Au2ZnGeTe4 in I-4 by r²SCAN => lattice parameter a 6.247 Å, c lattice constant 12.26 Å, mass per unit volume 7.235 g/cm³, avg. NN distance rNN 2.670 Å
HfPt2Si2 in I4/mmm, no. 139 by HISS+SOC => electronic DOS in a window of about ±0.2 eV centered on the Fermi energy 0.387 states/eV per atom
ScSbTe in P4/nmm by vdW-DF-cx => electronic DOS in a window of about ±0.2 eV centered on the Fermi energy 0.463 states/eV per atom
NbRu4Zn2Ge in P4/mmm, no. 123 by rSCAN => electronic DOS in a window of about ±0.2 eV centered on the Fermi energy 0.763 states/eV per atom
GeTiO4 in Cc, no. 9 by r2SCAN+D3(BJ)-ATM+SOC => volume per atom 18.9 Å³ per atom
Ti3CoIr2Al6 in Cmmm, no. 65, at 10 GPa by PET-OMAD-S (machine-learned potential) => lowest ω_opt(Γ) (< 0 if imaginary) 111.1 1/cm
ZnV2O6 in Amm2 by LDA => CBM effective mass 1.46 m_0
3R-molybdenum disulphide, at 1 GPa by r2SCAN+D3(BJ) => lowest ω_opt(Γ) (< 0 if imaginary) 291.9 1/cm
InCl2Br in C2/m, no. 12 by HSE06+D3 => calculated Eg^dir 4.593 eV
Be2SnGeAs4 in I-4, no. 82 by GGA-PBEsol => heat of formation -0.15 eV per atom
InSnSb2 in R-3m, no. 166 by HISS => average electron speed at the Fermi level 11.17 10⁵ m/s
BaMgGaSn2 in I-4m2, no. 119 by SevenNet-0 (machine-learned potential) => bulk modulus B 33 GPa
Pd5Ni in P4/mmm, no. 123 by AM05 => electronic DOS in a window of about ±0.2 eV centered on the Fermi energy 1.773 states/eV per atom, spin polarization P close to the Fermi level -35.71 %, largest atomic spin magnetic moment 0.878 μ_B
beryllium (Be) in P63/mmc, no. 194, [0001]–[11-20] shear strain: +1.8% by r²SCAN => electronic DOS in a window of about ±0.2 eV centered on the Fermi energy 0.066 states/eV per atom, intraband plasma frequency ωp (isotropic average) 5.972 eV, product of resistivity and electron mean free path, averaged over directions 18.71 10⁻¹⁶ Ω m², E(ε) − E(0) 1.442 meV/atom, shear stress component 3.244 GPa
Pt8Ga in I4/mmm by r²SCAN => volume per atom 15.1 Å³ per atom
Mg2Hg2SSe3 in P3m1, no. 156 by SCAN => heat of formation -0.81 eV per atom